Calculated properties

Q: What does r2SCAN+rVV10 give for trigonal Ca4NH5 (P-3m1)?
A: The formation energy from the elements is -0.69 eV per atom.

Q: What does r2SCAN give for rhombohedral gallium aluminum oxide GaAl7O12 (R-3)?
A: The formation energy from the elements is -3.15 eV per atom.

Task: estimate the r2SCAN+U result for NaFeF3 (Cmcm).
Answer: formation energy from the elements -2.72 eV per atom

Task: estimate the r2SCAN result for Ti2PdCu2 (Immm) (no spin).
Answer: formation energy from the elements -0.25 eV per atom

Q: What does HSE06 give for trigonal CrErTeO6 (P-31c)?
A: The formation energy from the elements is -2.24 eV per atom.

Q: What does r2SCAN+rVV10 give for BaLa4Cu4FeO13 (P4/m)?
A: The formation energy from the elements is -2.46 eV per atom.

Q: What does HSE06 give for tetragonal Li6Si2O7 (P-421m)?
A: The formation energy from the elements is -2.51 eV per atom.

Task: estimate the rev-vdW-DF2 result for orthorhombic CClF3 (Cmc21).
Answer: formation energy from the elements -1.48 eV per atom

Task: estimate the r2SCAN result for orthorhombic TiY2O5.
Answer: formation energy from the elements -3.74 eV per atom

Task: estimate the r2SCAN result for hexagonal intermetallic Tc3Pd (P63/mmc).
Answer: formation energy from the elements -0.09 eV per atom

Measurements on BiY (Fm-3m) find a formation enthalpy of -44 kcal/mol (NaCl type).
Task: estimate the r2SCAN+D4 result for NaCl-type BiY.
Answer: formation energy from the elements -1.13 eV per atom

Task: estimate the r2SCAN result for Ba2AuBi (Fm-3m).
Answer: formation energy from the elements -1.04 eV per atom

Task: estimate the r2SCAN result for tetragonal intermetallic Rh3Ga (I4/mmm).
Answer: formation energy from the elements -0.35 eV per atom

Task: estimate the r2SCAN result for hexagonal intermetallic CaZnPb (P63/mmc).
Answer: formation energy from the elements -0.45 eV per atom

Q: What does r2SCAN give for CaBeO2 (I-42d)?
A: The formation energy from the elements is -2.91 eV per atom.

Task: estimate the r2SCAN+rVV10 result for cubic cesium thallium silver fluoride Cs2TlAgF6 (Fm-3m).
Answer: formation energy from the elements -2.36 eV per atom

Task: estimate the r2SCAN result for monoclinic lithium silver fluoride LiAgF2 (C2/m).
Answer: formation energy from the elements -2.14 eV per atom

Q: What does r2SCAN give for monoclinic intermetallic Fe2Ni3 (C2/m)?
A: The formation energy from the elements is -0.07 eV per atom.

Task: estimate the r2SCAN+rVV10 result for cubic intermetallic ZrSn (Fm-3m).
Answer: formation energy from the elements -0.45 eV per atom

Task: estimate the r2SCAN result for hexagonal indium molybdenum selenide InMo3Se3 (P63/m).
Answer: formation energy from the elements -0.52 eV per atom

Q: What does r2SCAN give for tetragonal praseodymium palladium phosphide PrPd2P2 (I4/mmm)?
A: The formation energy from the elements is -1.05 eV per atom.

Q: What does vdW-DF3-opt2 give for rhombohedral Sb8S3 (R-3m)?
A: The formation energy from the elements is -0.10 eV per atom.

Task: estimate the r2SCAN result for GaTa2C MAX phase.
Answer: formation energy from the elements -0.58 eV per atom

Task: estimate the r2SCAN result for tetragonal Al2PN (I-42d).
Answer: formation energy from the elements -0.99 eV per atom

Task: estimate the HSE06 result for orthorhombic Hf3O3N2 (Cmcm).
Answer: formation energy from the elements -2.82 eV per atom

Q: What does r2SCAN+rVV10 give for trirutile WV2O6?
A: The formation energy from the elements is -2.59 eV per atom.

Q: What does r2SCAN give for cation-ordered wurtzite WZn3N4?
A: The formation energy from the elements is -0.41 eV per atom.

Task: estimate the r2SCAN+rVV10 result for Tl2Sn2S5 (C2/c).
Answer: formation energy from the elements -0.51 eV per atom

When FeNaO2 (Pna21) is measured, the formation enthalpy is -698.3 kJ/mol (orthorhombic, 298 K).
Q: What does r2SCAN+U give for beta-FeNaO2?
A: The formation energy from the elements is -1.80 eV per atom.

Task: estimate the r2SCAN result for tetragonal Ba2OTe (P4/nmm).
Answer: formation energy from the elements -2.25 eV per atom

Q: What does r2SCAN give for cubic tantalum oxide TaO (Pm-3m)?
A: The formation energy from the elements is -2.17 eV per atom.

Experiment gives SnTe (Fm-3m) a formation enthalpy of -14.5 kcal/mol, or -0.314 eV/atom (298 K).
Q: What does r2SCAN+rVV10 give for SnTe (Cmcm)?
A: The formation energy from the elements is -0.26 eV per atom.